Task: estimate the r2SCAN meta-GGA result for HfTa3Si2 (space group Fmm2).
Answer: E_f -0.64 eV/atom

Task: estimate the HISS result for selenium on the oxygen site (site 6 of 8) in V3GaO8 (space group P1) (substituted fraction x = 1/24) (remark: doubtful: the cells may differ in a second way, such as a distortion that only some of them made, so their differences needn't come from the stated change).
Answer: computed largest gap near EF 2.083 eV, computed HOMO-LUMO gap 2.083 eV and maximum spin magnetic moment on a single atom 0.950 μ_B

Q: What does PET-OMat-S (machine-learned potential) give for silver on the magnesium site (site 2 of 2) in ordered Mg0.75Hg0.25S (space group Pmn2_1) (substituted fraction x = 1/12)?
A: The substitution energy is 3.23 eV.

Task: estimate the DD-PBE0 result for AlBNP (space group R3m).
Answer: computed largest gap near EF 1.635 eV and computed HOMO-LUMO gap 1.635 eV